Simulation summary

With transition-state theory on optB88-vdW//r²SCAN+rVV10, we obtain for (cyclopentadienyl)trimethoxohafnium adsorbed on a full inhibitor layer of bis(dimethylamino)dimethylsilane (bound by SiMe2(NMe2)2 → SiC6H17N2* + ½ H2; 1.9 per nm²) on bare (0001) face of ruthenium (1.57 nm² cell) (remark: not checked against measurements; with estimated vibrations) a Arrhenius activation energy of molecular desorption (250 °C) of 0.79 eV, a log10 of the rate constant of molecular desorption in s⁻¹ (150 °C) of 8.9, a log10 of the rate constant of molecular desorption in s⁻¹ (250 °C) of 10.7 and a log10 of the rate constant of molecular desorption in s⁻¹ (350 °C) of 11.9.
With ωB97M-V without VV10//ωB97X-D3(BJ), we obtain for gaseous TeH(OSiMe3) (name: hydrido(trimethylsiloxo)tellurium) (remark: not checked against measurements) a mean static electronic polarizability of 15.7 Å³.
With r²SCAN+rVV10//rev-vdW-DF2, we obtain for Co(0001) slab with a CH adsorbate layer (0.85 nm² cell) (remark: not checked against measurements) a mean formation energy per adsorbate (1.2 per nm², against CH4(g) and H2(g)) of 1.47 eV and a mean formation energy per adsorbate (18.8 per nm², against CH4(g) and H2(g)) of 1.71 eV.
With optB88-vdW//rev-vdW-DF2, we obtain for the reaction Ti(N(CH3)2)(NH2)* → Ti(HN(CH3)2)(NH)* on N/Ti-terminated TiN(100) (remark: the same calculation in rev-vdW-DF2 missed its lab check) an activation barrier from the adsorbed reactant of 2.27 eV.
Calculations on the gas-phase reaction Zr(OMe)4 + H2O → Zr(OH)(OMe)3 + MeOH with CCSD(T)//PBE0-D3(BJ) (remark: not checked against measurements; the saddle lies below the separated products; the reactants first form a complex; the barrier from the reactants' complex may be much higher) yield an activation enthalpy at 298 K (one step, from separated reactants) of -6.2 kJ/mol.
Calculations on randomly located oxygen interstitial defects (O_i) in NiAl (nickel monoaluminide) [Pm-3m, cubic] (11.8 per 100 lattice sites) with DFT-PBEsol yield a root-mean-square displacement of the atoms from their lattice sites of 0.27 Å, a largest principal strain against the perfect crystal at equal volume (in any cell, uncertain by up to 2 points) of 1.8 %, a mean number of Al neighbors of an interstitial of 2.3 and a mean number of Ni neighbors of an interstitial of 2.
With RPBE//r²SCAN+rVV10, we obtain for the ligand transfer F* + NbCl5 → Cl* + NbFCl4, which hands Cl to a top Si atom (originally bonded to 3 O and 1 F) on crystalline SiO₂ in the α-cristobalite form, (101) face, with 4.9 F atoms/nm² (1.63 nm² cell) (remark: r2SCAN+rVV10 missed its lab check on barriers; a higher saddle may lie on the way) an activation barrier (from the adsorbed state) of 1.36 eV, a transition-state energy (relative to the separated reactants) of 1.73 eV, a reverse barrier (from the adsorbed products) of 1.10 eV and an overall barrier (largest rise from any state to a later one, desorption included) of 1.73 eV.
With TASK on r²SCAN geometries, we obtain for heavily gallium-doped 3C-SiC (F-43m, doping concentration 1.5×10²¹ cm⁻³, 3.12% C-site substitution) (periodic array of neutral dopants, at the undoped r2SCAN lattice, no spin-orbit coupling) (remark: not checked against measurements) a magnetic moment per dopant of 1 μB, a magnetic moment on Ga of 0.22 μB and a magnetic moment on Ga's neighbors of 0.18 μB.
With ωB97M-V//ωB97X-D3(BJ), we obtain for gaseous CFClCF (remark: not checked against measurements; a ground state's spin is unsure) an adiabatic ionization energy of 9.60 eV.
Calculations on the reaction HfCp(NMe2)3 → Hf(C5H5)(NMe2)2* + NMe2* (HfCp(NMe2)3 = (cyclopentadienyl)tris(dimethylamido)hafnium) at a full inhibitor layer of octylphosphonic acid (bound by OctPO3H2 → PC8H18O3* + ½ H2; 5.4 per nm²), less one molecule per cell, on bare W(110) (1.48 nm² cell) with r²SCAN+rVV10 (remark: not checked against measurements; a surface atom is drawn up, over an unknown barrier; from a constrained structure, not a true saddle; the inhibitors move aside, over an unknown barrier; the reference layer relaxed to a lower form) yield a transition-state energy (relative to the separated reactants) of 8.73 eV, an activation barrier (from the adsorbed state) of 9.41 eV and a shift of the transition-state energy by the inhibitor (inhibited less uninhibited surface, each at its best site) of 11.70 eV.
With LAK on r²SCAN geometries, we obtain for an O atom (bonded to 1 In and 3 Zn; 3.32 Å from the defect) at interstitial H (charge -1; as a hydroxyl; nearest metals In at 2.6 Å, Zn at 2.7 Å, In at 2.8 Å, Zn at 2.8 Å and Zn at 2.9 Å) in amorphous indium-zinc oxide (1:2 In:Zn) (remark: such values missed their lab check; a learned potential made the glass; metals trap two of the electrons, and in HSE06 such forms are almost never as stable as charge +1; includes a lasting rearrangement of the glass) a quadrupole coupling C_Q of ¹⁷O of -3.51 MHz.
Calculations on the gas-phase reaction Cr(CO)5(OH2) → Cr(CO)5 + H2O with a collision-limit estimate on ωB97M(2)//PBE0-D3(BJ) (remark: not checked against measurements; a structure keeps a stray imaginary mode) yield a log10 of an upper bound on the high-pressure rate constant in s⁻¹ (200 °C) of 7.4, a log10 of an upper bound on the high-pressure rate constant in s⁻¹ (300 °C) of 9.0 and a log10 of an upper bound on the high-pressure rate constant in s⁻¹ (400 °C) of 10.1.
With DFT (r2SCAN), we obtain for one N atom replacing one O atom in amorphous In-Ga-Zn oxide (In:Ga:Zn atomic ratio 3:1:1) (charge -1, as a nitride ion, with N bonded to Zn at 1.87 Å, Zn at 1.98 Å, In at 2.10 Å, In at 2.18 Å) (remark: a learned potential made the glass) a highest harmonic wavenumber of the defect's atoms, with the host held of 664 cm-1 and a Bader charge of that N of -1.53 e.
With CCSD(T)//ωB97X-D3(BJ), we obtain for the gas-phase DEA reaction GaI₃ + e⁻ → GaI₂⁻ + I (remark: not checked against measurements) a thermochemical threshold energy at 0 K of -0.42 eV.
With harmonic transition-state theory on optB88-vdW//rev-vdW-DF2, we obtain for the conversion of surface-bound RhCl(CO)₂ and BH₂ into surface-bound Rh(CO)₂ and BH₂Cl on Rh(111) (remark: the same calculation in rev-vdW-DF2 missed its lab check on barriers) a log10 of the forward rate constant in s⁻¹ (200 °C, per site at unit coverages) of 5.4, a log10 of the forward rate constant in s⁻¹ (300 °C, per site at unit coverages) of 6.6, a log10 of the forward rate constant in s⁻¹ (400 °C, per site at unit coverages) of 7.4 and a log10 of the backward rate constant in s⁻¹ (300 °C, per site at unit coverages) of 9.3.
Calculations on F trapped at a vacancy of Zr in ZrN [Fm-3m] (F next to 3 Zr and 4 N) with PBEsol on rescaled r²SCAN geometries (remark: not checked against measurements) yield a binding energy of interstitial F to the vacancy (positive if they attract, without zero-point energy) of 1.51 eV and a binding energy of interstitial F to the vacancy (positive if they attract, with zero-point energy from r2SCAN) of 1.53 eV.
With r²SCAN+rVV10, we obtain for single Na atom on free-standing monolayer 1H-WS₂ with one S of the top layer substituted by O (remark: not checked against measurements) a barrier to pass through the sheet from where it lands (from above) of 8.43 eV and a barrier to pass through the sheet from where it lands (from below) of 8.05 eV.
Calculations on gaseous NI3 (name: nitrogen triiodide) with r²SCAN-D4//ωB97X-D3(BJ) (remark: not checked against measurements) yield an adiabatic ionization energy of 8.09 eV, a vertical electron affinity of 2.37 eV, an adiabatic electron affinity of 3.05 eV and an anion vertical detachment energy of 2.90 eV.
Calculations on Ni substituting for B (Ni_{B}) in c-boron nitride (neutral, 3 unpaired electrons, 1e20 defects/cm³) with HSE06 (partly with r²SCAN force constants) + T-matrix and Boltzmann transport (remark: the same calculation in r2SCAN missed its lab check; leaves out scattering by the defect's spin or reorientation; from a small supercell, whose images affect the defect strongly) yield a lattice thermal conductivity at 300 K (with only the defect's mass change) of 401 W/(m K) and a lattice thermal conductivity at 300 K (with only the defect's force-constant change) of 554 W/(m K).
Calculations on substitutional N on the O site near the a-SiO₂/a-InGaZnO₄ interface, model 2 (1.5 Å into the amorphous InGaZnO4 from interface 1) with TASK (remark: one site in one model; a metastable level in HSE06; the glass itself may hold the carrier; the same calculation in HSE06 missed its lab check) yield a transition level above valence band of amorphous InGaZnO4 (+2/+1) of 0.15 eV.
Calculations on a C atom (bonded to 3 H and Si; one of 3 alike) of intact adsorbed SiMe3F on a-Al₂O₃ functionalized with OH at 7.2 groups/nm² (coverage 0.90 per nm²) with r²SCAN+rVV10 (remark: one small patch, and a learned potential made the glass; the surface is metastable, as it has a lower form) yield a bond length C-H of 1.09 Å, a bond length C-Si of 1.85 Å and a height above the adsorbate-free surface's top heavy atom of 0.7 Å.
Calculations on C substituting for As (C_{As}) in AlAs (aluminium arsenide) (in its lowest form at each charge) with DD-r²SCAN (remark: not checked against measurements) yield a relaxation volume (charge -1, Fermi level at the valence band top) of -28.4 Å³, a relaxation volume (charge -1, Fermi level at the conduction band bottom) of -25.5 Å³, a slope of the formation energy with tensile biaxial strain in the (001) plane (charge -1, Fermi level at the valence band top) of 145 meV/% and a slope of the formation energy with tensile strain under uniaxial stress along [110] (charge -1, Fermi level at the valence band top) of 71 meV/%.
Calculations on wurtzite Al₀.₇₅Sc₀.₂₅N doped with 2.08% Y on the cation sites (stress-free, one quasi-random Al35Sc12YN48 cell) with hybrid DFT (HSE06) (remark: not checked against measurements) yield a lattice constant a of 3.234 Å and a lattice constant c of 5.014 Å.
With rev-vdW-DF2, we obtain for CH₂CHCCH on Al-terminated θ-CuAl₂(001) a zero-point energy change on adsorption of 0.02 eV, a net Bader charge on the adsorbate of -2.61 e, a work function change on adsorption (one adsorbate per 1.46 nm²) of 0.09 eV and a highest harmonic wavenumber of the adsorbate of 2993 cm-1.